Calculated properties

Crystal, Space group, Method, Remark, Formation energy [eV per atom]
C₆H₆ClN (chloroaniline), "P2₁/m, no. 11", vdW-DF2, doubtful: it includes the strain energy of another functional's geometry, -0.17
F₆Mg₂Pb, "P3̄1m, no. 162", HSE06, -, -3.27
YPd2Sn2, P4/nmm, PET-OMat-S (machine-learned potential), -, -0.71
Ge₂Ni₃Pd, "P3m1, no. 156", PET-OMat-S (machine-learned potential), -, -0.28
CoIn₃Mg, "Pm3̄m, no. 221", PET-OMat-S (machine-learned potential), -, 0.08
Ag₄Sn, "R3̄m, no. 166", PET-OMat-S (machine-learned potential), -, 0.05
BaMgZn₂, "R3m, no. 160", LDA, doubtful: it includes the strain energy of another functional's geometry, -0.11
Al₅Ni₂Ta, "I4/mmm, no. 139", r²SCAN, -, -0.50